First-principles data

C18H24CuN2O16S2 (P-1) was studied in r2SCAN+rVV10, where its electron effective mass along [1−10] equals 4.1 m0.

Within r2SCAN+rVV10, C16H12N6Pd (P21/c) is found to have a me* at 3° from the (100) plane normal of 1.5 m0, an electron effective mass me* along the b direction of 1.6 m0 and an electron effective mass me* at 3° from c of 11 m0.

Rb2PtTeS (Imm2) was studied in r2SCAN+rVV10, where its electron effective mass along [100] equals 0.34 m0, its electron mass parallel to the c-axis equals 0.63 m0 and its electron effective mass me* along the b direction equals 6.2 m0.

In2GeSe (I-42d) was studied in r2SCAN+rVV10, where its electron mass m* in the basal (ab) plane equals 0.026 m0 and its electron mass parallel to the c-axis equals 0.027 m0.